Simulation summary

Q: What does DFT-r2SCAN give for Na2VO3 (Cmc21)?
A: The ρ_calc is 2.930 g cm⁻³, the mean NN distance is 1.949 Å, the lattice parameter along the a axis is 10.96 Å, the lattice parameter b is 6.295 Å, the c is 4.763 Å and the average V-site bond length (4 nearest neighbors) is 1.808 Å.

Q: What does rev-vdW-DF2 give for TaReS4 (P-6m2, hexagonal)?
A: The ρ_calc is 7.420 g cm⁻³, the mean NN distance is 2.435 Å, the lattice parameter along the a axis is 3.286 Å, the c is 11.86 Å and the average Ta-site bond length (6 nearest neighbors) is 2.467 Å.

Q: What does DFT-PBE give for gallium(III) phosphate (GaPO4) (I-4, tetragonal)?
A: The ρ_calc is 2.921 g cm⁻³, the mean NN distance is 1.597 Å, the lattice parameter along the a axis is 5.000 Å, the c is 7.491 Å and the average Ga-site bond length (4 nearest neighbors) is 1.844 Å.
In experiments on GaPO4 (trigonal (quartz form), P3121), the density is 3.54 g/cm³ (X-ray density).

Task: estimate the DFT-PBEsol result for HgSnNAs (R3m, rhombohedral).
Answer: ρ_calc 7.957 g cm⁻³, mean NN distance 2.342 Å, lattice parameter along the a axis 3.753 Å, c 20.96 Å and average distance from the Hg site to its first coordination shell 2.268 Å